crystal & symmetry & system & lab value & theory & result \\
\hline
rock salt TaC & Fm-3m & - & formation enthalpy = -143.6 kJ/mol, or -0.7442 eV/atom (298 K) & PBE & heat of formation -0.65 eV per atom \\
Ag2CuSn & Pmn21 & (100) surface, 9.2 Å film & - & r²SCAN & electronic DOS in a window of about ±0.2 eV centered on the Fermi energy 0.239 states/eV per atom \\